Simulation summary

Task: estimate the DFT-PBEsol result for Rb₂GeClBr₃ (space group Immm, orthorhombic).
Answer: ΔEf -1.43 eV atom⁻¹